When La2Lu2S4TeSe (space group C2, No. 5) is calculated with SG4 (remark: doubtful: the cell and its end members may not have kept one structure), the energy relative to the composition-weighted average of Lu4S4TeSe and La4S4TeSe in their C2/m forms is 25.48 meV/atom.
When CaMn2As2 (space group P-3m1) (+2% biaxial strain in the (0001) plane) is calculated with MS2 (remark: not the ground state), the calculated bandgap is 0.00 eV.
When PtGeS (space group Pca21, No. 29) is calculated with DFT-r2SCAN, the average volume per atom is 17.1 Å³/atom.
We ran PET-MAD-S 1.6 (machine-learned potential) on Sn7Pb (space group P-43m, No. 215) and found that its formation energy per atom is 0.03 eV atom⁻¹.
We ran MACE-MPA-0 (machine-learned potential) on MgCu2GeO4 (space group I-4) and found that its formation energy per atom is -1.48 eV atom⁻¹.
We ran MACE-MPA-0 (machine-learned potential) on TiCuB (space group Cmcm, No. 63) (under biaxial strain of -2.25% in the (001) plane) and found that its lowest Γ-point phonon frequency excluding acoustic modes (imaginary reported as negative) is 146.9 cm-1.
We ran DFT-HSE06 on TiNbGaAl (space group Pmmm, No. 47) (under biaxial strain of -1% in the (100) plane) and found that its lowest Γ-point phonon frequency excluding acoustic modes (imaginary reported as negative) is 167.0 cm-1.
When TaPd2Ni (space group P4/mmm, No. 123) is calculated with HSE12s, the average volume per atom is 14.2 Å³/atom.
When hexagonal Mn3Ge (under biaxial strain of +1.6% in the (0001) plane) is calculated with LDA (VWN), the net magnetization is 2.21 Bohr magnetons per atom. Experimentally, unstrained Mn3Ge (D0_22, I4/mmm) has a saturation moment per atom of 0.23 μB (298 K, composition Mn3.4Ge).
We ran DFT-r2SCAN on K2MgBr2I2 (space group I4/mmm, No. 139) and found that its average volume per atom is 35.6 Å³/atom.
We ran DFT-PBEsol on WAg8 (space group I4/mmm, No. 139) and found that its average volume per atom is 16.7 Å³/atom.
We ran DFT-HSE06 on TaAsO5 (space group P4/nmm, No. 129) and found that its calculated direct band gap is 6.081 eV.
We ran optB86b-vdW on H4MgCdO4 (space group P1, No. 1) (remark: doubtful) and found that its hole eff. mass (directional harmonic avg.) is 1.244 m_e.
When Rb2TlI3 (space group Immm, No. 71) (under biaxial strain of -0.75% in the (001) plane) is calculated with DFT-PBEsol, the lowest Γ-point phonon frequency excluding acoustic modes (imaginary reported as negative) is 25.89 cm-1.
We ran GFN1-xTB (tight binding) on TiPt2SSe5 (space group P3m1) (remark: doubtful: it relaxed to a cell whose proportions differ from the given one's by over 8%) and found that its average volume per atom is 18.3 Å³/atom.
We ran DFT-HSE06 on MgCd3SeTe3 (space group P3m1, No. 156) (+1.5% axial strain in the [11-20] direction) (remark: without LO-TO splitting) and found that its highest phonon wavenumber at q = 0 (without LO–TO splitting) is 262 cm-1.